Ta3Sr2KO10 (P4/mmm)
functional: r2SCAN meta-GGA
Vzz(K): 0.95 ×10²¹ V/m²
EFG asymmetry parameter η at the K site: 0.00
modulus of the potassium nuclear quadrupole coupling e²Qq/h: 1.38 MHz
max. NQR freq. (K): 0.690 MHz
Vzz(Sr): 2.05 ×10²¹ V/m²
EFG asymmetry parameter η at the Sr site: 0.00

CsRhHF6 (P-1)
functional: r2SCAN shifted to the HSE06 gap
refractive index at 589 nm in a direction 33° from the b axis: 1.52
RI at 589 nm (vibration direction 43° from a): 1.67
RI at 589 nm (51° from the c axis): 1.70

Au4Pt3Sr2 (Fmmm)
functional: r2SCAN meta-GGA
imaginary dielectric function ε2 (interband only) at 3 eV: 10
imaginary dielectric function ε2 (interband only) at 5 eV: 5.4

antimony sulfate (P21/c)
functional: r2SCAN shifted to the HSE06 gap
RI at 589 nm (vibration direction 62° from a): 1.85
index of refraction for b-polarized light (589 nm): 1.85
RI at 589 nm (26° from the c axis): 1.86

Cu8Mg3Sc (R3m)
functional: r2SCAN meta-GGA
σ_abs/V for a small spherical nanoparticle in water at λ = 400–700 nm: 21 μm²/μm³
σ_abs/V for a small spherical nanoparticle in water at λ = 700–1350 nm: 3.2 μm²/μm³

Mn3Rb4Cl10 (I4/mmm)
functional: r2SCAN+U+rVV10
Rb 4p orbital occupancy per atom: 6.0
occupied Rb 4p band centre relative to the VBM: -9.09 eV
Mn 3d orbital occupancy per atom: 5.2
occupied Mn 3d band centre relative to the VBM: -2.49 eV
Cl 3p orbital occupancy per atom: 5.7
occupied Cl 3p band centre relative to the VBM: -1.86 eV

Ca4In3Ge4 (C2/m)
functional: r2SCAN meta-GGA
mean imaginary dielectric constant ε₂ due to interband transitions at wavelengths of 800 to 2500 nm: 27

Sb3Te (R-3m)
functional: r2SCAN+rVV10
density of states at the Fermi level: 0.58 per eV per atom

C6H10INO2 (P-1)
functional: r2SCAN+rVV10
hole effective mass at 6 degrees from the direction perpendicular to the ab plane: 3.1 mₑ
mh* (5° from b): 4.9 mₑ
hole mass 5° off the bc-plane normal: 16 mₑ

PbHF3 (P21/m)
functional: r2SCAN shifted to the HSE06 gap+SOC
RI at 589 nm (26° from the c axis): 1.76
index of refraction for b-polarized light (589 nm): 1.78
RI at 589 nm (vibration direction 13° from a): 1.82

K7BaY2B15O30 (R32)
functional: r2SCAN meta-GGA
ΔE_hull: 4 meV atom⁻¹
energy of cohesion: 6.27 eV atom⁻¹
ρ_calc: 2.64 g/cm^3

Mg14SiBi (P-6m2)
functional: r2SCAN meta-GGA
σ_abs/V for a small spherical nanoparticle in water at λ = 400–700 nm: 6.7 μm²/μm³
σ_abs/V for a small spherical nanoparticle in water at λ = 700–1350 nm: 1.9 μm²/μm³

Ga2InMg3 (P4/mmm)
functional: r2SCAN meta-GGA
width of the hyperbolic frequency range: 0.00 eV
mean imaginary dielectric constant ε₂ due to interband transitions at wavelengths of 800 to 2500 nm: 23

γ-potassium carbonate
functional: r2SCAN meta-GGA
effective mass of electrons: 0.63 mₑ

silica (I-4)
functional: r2SCAN meta-GGA
Si 3p orbital occupancy per atom: 0.9
occupied Si 3p band centre relative to the VBM: -4.45 eV
O 2p orbital occupancy per atom: 5.2
occupied O 2p band centre relative to the VBM: -2.58 eV

PuP2ClO8 (C2/m)
functional: r2SCAN meta-GGA
calculated electronic band gap Eg with SOC included: 0.00 eV

Sr2CaPd3Bi4 (P-4m2)
functional: r2SCAN+rVV10
imaginary dielectric function ε2 (interband only) at 3 eV: 11
imaginary dielectric function ε2 (interband only) at 5 eV: 6.2

ZnF3 (Pm-3m)
functional: r2SCAN meta-GGA
unscreened free-electron (Drude) plasma energy: 3.49 eV
lowest plasmon energy ħω_pl: 3.46 eV
width of the transparent region above the plasmon frequency: 11.05 eV
−ε′/ε″ (633 nm): 2.0
αs (opaque sample): 25 %
daylight transmittance of a 10 nm film: 85 %

Bi4Ti (P4/mcc)
functional: r2SCAN+rVV10
unscreened free-electron (Drude) plasma energy: 3.85 eV
minimum Drude plasma frequency over polarization directions: 3.14 eV
lowest plasmon energy ħω_pl: 15.55 eV
−ε′/ε″ (633 nm): 0.02
αs (opaque sample): 39 %
daylight transmittance of a 10 nm film: 18 %

SiAs4Te7 (P-3m1)
functional: r2SCAN+rVV10
energy separation ΔE to the next valence band: 0.36 eV

La5RhS4 (I4/mmm)
functional: r2SCAN+rVV10
shear modulus: 39.4 GPa
Young's modulus: 102 GPa
negative ratio of transverse to axial strain: 0.29
ρ_calc: 6.04 g/cm^3
bulk modulus B: 82.5 GPa
universal anisotropy index A^U: 1.2

Hf(AsO4)F (C2/m)
functional: r2SCAN meta-GGA
nearest-neighbour As–O distance: 1.65 Å
nearest-neighbour Hf–O distance: 2.05 Å
nearest-neighbour Hf–F distance: 2.08 Å

Cd13Cs (Fm-3c)
functional: r2SCAN meta-GGA
Vzz(Cs): 0.00 ×10²¹ V/m²

Li10N3At (P-6m2)
functional: r2SCAN meta-GGA
nearest-neighbour Li–N distance: 1.97 Å
nearest-neighbour Li–At distance: 2.99 Å

skutterudite Ir2Sn3Te3
functional: r2SCAN+rVV10
ΔE_hull: 0.0 meV atom⁻¹
energy of cohesion: 4.59 eV atom⁻¹
ρ_calc: 9.08 g/cm^3
ΔEf with SOC: -0.437 eV atom⁻¹

Ni2Al5 (C2/c)
functional: r2SCAN meta-GGA
intraband plasma frequency: 4.36 eV
Fermi velocity vF (rms): 6.24 ×10⁵ m/s
ρ0λ product: 17.3 ×10⁻¹⁶ Ω m²
minimum plasma energy ħω_p: 3.69 eV
Drude plasma energy (maximum over directions): 5.01 eV
resistivity × MFP along the best axis: 14.1 ×10⁻¹⁶ Ω m²

Hg4PbF10 (I4/m)
functional: r2SCAN shifted to the HSE06 gap
no(589 nm): 1.90
real part of the refractive index for E ∥ c at 589 nm: 1.89

In5Au3Sr2 (Cmc21)
functional: r2SCAN meta-GGA
average Sr Bader charge: 1.37 e
average Au Bader charge: -1.23 e
average In Bader charge: 0.19 e

Ru2Rh5Pt5 (C2/m)
functional: r2SCAN meta-GGA
bulk resistivity times mean free path along the axis where the product is largest: 8.63 ×10⁻¹⁶ Ω m²

In2YCa3 (Pmc21)
functional: r2SCAN meta-GGA
remark: metallic, and in good metals electrons carry most of the heat
Pugh ratio (K/G): 1.64
longitudinal speed of sound: 4.10 km s⁻¹
transverse elastic wave velocity vt: 2.38 km s⁻¹
average sound speed v_avg: 2.64 km s⁻¹
θD: 251 K
κL,min: 0.50 W/(m K)

Pt9Pd2Mn (P4/mmm)
functional: r2SCAN meta-GGA
bulk resistivity times mean free path along the axis where the product is largest: 8.49 ×10⁻¹⁶ Ω m²
degree of spin polarization of the current: 20 %

Rb2GeTeS2 (C2/m)
functional: r2SCAN+rVV10
nearest-neighbour Ge–S distance: 2.16 Å
nearest-neighbour Ge–Te distance: 2.52 Å
nearest-neighbour Rb–S distance: 3.25 Å